rev-vdW-DF2 predicts that atomic N adsorbed on Rh(111) precovered with 1.9 (EtCp) per nm² (1.57 nm² cell) (remark: this method missed its lab check on clean surfaces; the clean surface's cell may differ in width) has a change in adsorption energy relative to the clean surface (positive = weaker binding) of 0.05 eV.
RPBE//rev-vdW-DF2 gives MoCl4 adsorbed on Mo(321) precovered with 12.6 NH per nm² (1.11 nm² cell) (remark: the same calculation in rev-vdW-DF2 missed its lab check on clean surfaces; it may split as it lands; an adsorbed state may be short-lived) a change in adsorption energy relative to the clean surface (positive = weaker binding) of 1.14 eV.